We ran r²SCAN+rVV10 on the 180° domain wall on the (11-20) plane in wurtzite ZnS (a-plane (armchair) inversion domain boundary, +4% basal-plane biaxial strain) (remark: this method missed its lab check) and found that its lattice expansion perpendicular to the wall plane is 9 pm.
When Er-substituted polar orthorhombic Hf0.5Zr0.5O2 with Er on 6.25% of cation sites and 1.56% of the O sites vacant to compensate it ((001) epitaxial film, -2% biaxial strain, alloy modeled by one Hf15Zr15Er2O63 SQS) is calculated with DFT-LDA (remark: not checked against measurements), the orientationally averaged static dielectric constant, clamped cell is 21.8, the static dielectric constant perpendicular to the film plane at constant strain is 24.1, the tr(ε∞)/3 is 5.26, the clamped static relative permittivity along a (long axis) is 18.7, the εb at fixed strain (static) is 22.5 and the εcc(0) at fixed strain, c being the polar axis is 24.1.
We ran PBE0-D3(BJ) on gaseous MoCl(NMe2)4 and found that its Mo-Cl bond length (central atom to ligand) is 2.481 Å, its shortest Mo-N bond length (center to ligand) is 1.935 Å, its longest Mo-N bond length, centre to ligand is 1.966 Å, its intrinsic atomic orbital partial charge on the central molybdenum is 1.39 e and its QTAIM charge on the central Mo is 2.20 e.
When a free-standing (110) film of 8 cation layers cut from polar orthorhombic (Pca21) HfO2 (polar axis c, with 3 NH3 taken up on each face per 36 Å² cell) is calculated with r²SCAN+rVV10 (remark: not checked against measurements), the average M–NH2 bond length for surface NH2 coordinated to 2 cations is 2.29 Å, the avg. NH2 Bader charge (at the surface, bound to 2 cations) is -0.62 e, the mean Bader charge of surface NH3 species with no bonded cation neighbors is -0.01 e, the avg. M–NH3 bond length (surface NH3, bound to 1 cation) is 2.32 Å, the average Bader charge on surface NH3 species coordinated to 1 metal atom is 0.06 e and the average bond length of 3-fold coordinated surface O is 2.10 Å.
When SiH3(NiPr2) on the (0001) face of hydroxylated hexagonal La2O3 with 10.0 OH/nm² (non-dissociative adsorption, θ = 0.83 nm⁻²) is calculated with RPBE-D3//r²SCAN+rVV10 (remark: not checked against measurements; one of several forms of this termination; the surface is metastable, as it has a lower form), the E_ads (negative for stable adsorption) is -0.76 eV.
When H3PO4-mediated Si–N bond scission in aqueous solution at a Si(NH2)-NH vertex of the Si4(NH)6 cage (silicon nitride cluster model, H on the other vertices) (3 more waters included explicitly, 1 mol dm⁻³ etchant, proceeds directly with no adduct) is calculated with ωB97M-V/C-PCM//B3LYP-D4 (remark: this method missed its lab check), the ΔGRC relative to isolated reactants (T = 25 °C) is -0.7 kJ mol⁻¹, the relative free energy of the TS (Si-O formation and Si-N cleavage, separated reactants = 0, 25 °C) is 19.0 kJ mol⁻¹ and the G(product complex) − G(separated reactants) at 25 °C is -132.7 kJ mol⁻¹.
We ran ωB97X-D3(BJ) on gaseous MoCpCl(CO) (name: carbonylchloro(cyclopentadienyl)molybdenum) and found that its vibrational zero-point energy is 2.564 eV.
When an unsupported 6-cation-layer (100) slab cleaved from ferroelectric o-Hf0.5Zr0.5O2 (Pca21) (polar axis c, Hf and Zr in alternate planes, 1×2 cell, bare, doped with 1 Si for Hf per 51 Å² cell, dopants in the middle layers) is calculated with r²SCAN+rVV10 (remark: not checked against measurements; includes the doped film's leaving its phase), the silicon doping energy ΔE for film + SiO2 (α-cristobalite) → doped film + HfO2 (monoclinic) is 0.134 eV per Si.